{"formula": "Sc3RuPt2", "sg": "P4/mmm", "xc": "GGA-PBEsol", "lowest zone-center optical phonon frequency (negative if imaginary) [1/cm]": 77.09, "300 K lattice-scattering resistivity in the basal plane [uOhm cm]": 7.518, "c-axis resistivity due to electron-phonon scattering at 300 K [uOhm cm]": 10.43, "λ": 0.165, "average distance an electron travels between collisions at 300 K [nm]": 19.27}
{"formula": "BaAg2Al", "sg": "R-3m", "xc": "HSE", "lowest zone-center optical phonon frequency (negative if imaginary) [1/cm]": 54.64}
{"formula": "V2SiMoC4", "sg": "P3m1", "case": "-1.5% biaxial strain in (0001), no Poisson relaxation", "xc": "GGA-PBEsol", "lowest zone-center optical phonon frequency (negative if imaginary) [1/cm]": 67.38}
{"formula": "K2Ca2PAs", "sg": "P4mm", "xc": "MACE-MPA-0+D3(BJ) (machine-learned potential)", "lowest zone-center optical phonon frequency (negative if imaginary) [1/cm]": 61.06}
{"formula": "TeO3", "sg": "R-3c", "xc": "GGA-PBEsol", "lowest zone-center optical phonon frequency (negative if imaginary) [1/cm]": 199.6, "ε∞ (isotropic average)": 5.344, "static refractive index n(0) averaged over directions": 2.312}
{"formula": "magnesium tin nitride", "sg": "R3m", "xc": "PET-OMat-S (machine-learned potential)", "lowest zone-center optical phonon frequency (negative if imaginary) [1/cm]": 126.2, "average κL at 300 K [W/m·K]": 53.18, "κL perpendicular to c at 300 K [W/m·K]": 62.51, "lattice contribution to the c-axis thermal conductivity at 300 K [W/m·K]": 34.52, "Tr(κL)/3 at 300 K with zero isotopic mass variance [W/m·K]": 62.77}
{"formula": "BaLi3", "sg": "Pmmm", "xc": "GGA-PBEsol", "lowest zone-center optical phonon frequency (negative if imaginary) [1/cm]": 103.4, "λ": 0.523, "average distance an electron travels between collisions at 300 K [nm]": 4.099}
{"formula": "HgHfCl6", "sg": "R-3", "case": "ε_[0001] = +4.5%, uniaxial", "xc": "GGA-PBEsol", "lowest zone-center optical phonon frequency (negative if imaginary) [1/cm]": 44.21, "ε∞ (isotropic average)": 4.616, "static refractive index n(0) averaged over directions": 2.148, "signed birefringence (nε − nω)": 0.105}
{"formula": "NiZnGa", "sg": "Pmmm", "xc": "SevenNet-0 (machine-learned potential)", "lowest zone-center optical phonon frequency (negative if imaginary) [1/cm]": 68.19}
{"formula": "GeSi2", "sg": "P-3m1", "case": "+3% equibiaxial strain in (0001)", "xc": "r²SCAN", "lowest zone-center optical phonon frequency (negative if imaginary) [1/cm]": 81.04, "average κL at 300 K [W/m·K]": 64.76, "κL perpendicular to c at 300 K [W/m·K]": 71.56, "Tr(κL)/3 at 300 K with zero isotopic mass variance [W/m·K]": 75.11}
{"formula": "NbCrCo", "sg": "Imma", "case": "at 3 GPa", "xc": "r²SCAN", "lowest zone-center optical phonon frequency (negative if imaginary) [1/cm]": 118.8}
{"formula": "Hg3ZnSe4", "sg": "R3m", "xc": "MACE-MPA-0 (machine-learned potential)", "lowest zone-center optical phonon frequency (negative if imaginary) [1/cm]": 18.73}
{"formula": "CaRhAl", "sg": "P-62m", "xc": "PET-MAD-S 1.6 (machine-learned potential)", "lowest zone-center optical phonon frequency (negative if imaginary) [1/cm]": 107.5}
{"formula": "MgCdSn2P2As2", "sg": "P1", "case": "ε_[100] = +1.5%, uniaxial", "xc": "GGA-PBEsol", "lowest zone-center optical phonon frequency (negative if imaginary) [1/cm]": 55.20}
{"formula": "LaO2", "sg": "C2/m", "xc": "r²SCAN", "lowest zone-center optical phonon frequency (negative if imaginary) [1/cm]": 103.2}
{"formula": "Ag2Zn2AlGaSe6", "sg": "P1", "xc": "HSE", "lowest zone-center optical phonon frequency (negative if imaginary) [1/cm]": 39.56}
{"formula": "HfMoGe", "sg": "Pnma", "case": "+4.5% biaxial strain in the (100) plane, other dimensions held", "xc": "r²SCAN", "lowest zone-center optical phonon frequency (negative if imaginary) [1/cm]": 71.42}
{"formula": "ZnCdSn2P2As2", "sg": "C2", "case": "+1% uniaxial strain along [001]", "xc": "PET-MAD-S 1.6 (machine-learned potential)", "lowest zone-center optical phonon frequency (negative if imaginary) [1/cm]": 64.45}
{"formula": "CsCuS", "sg": "Cmcm", "xc": "AM05", "lowest zone-center optical phonon frequency (negative if imaginary) [1/cm]": 37.54}
{"formula": "PbGe2Te3", "sg": "Cm", "case": "+1% equibiaxial strain in (001)", "xc": "r²SCAN", "lowest zone-center optical phonon frequency (negative if imaginary) [1/cm]": 46.79}
{"formula": "AsOF", "sg": "P-1", "case": "at 2 gigapascals", "xc": "rVV10", "lowest zone-center optical phonon frequency (negative if imaginary) [1/cm]": -121.5}
{"formula": "In3Ga5Se5S3", "sg": "P3m1", "case": "+0.75% equibiaxial strain in (0001)", "xc": "r²SCAN+D3(BJ)", "lowest zone-center optical phonon frequency (negative if imaginary) [1/cm]": 12.93}
{"formula": "ScAuAg", "sg": "I4mm", "case": "ε_[110] = +1%, uniaxial", "xc": "PET-MAD-S 1.6 (machine-learned potential)", "lowest zone-center optical phonon frequency (negative if imaginary) [1/cm]": 101.7}
{"formula": "omega-phase titanium", "case": "ε_[1-100] = -2.4%, uniaxial", "xc": "HSE", "lowest zone-center optical phonon frequency (negative if imaginary) [1/cm]": 113.2}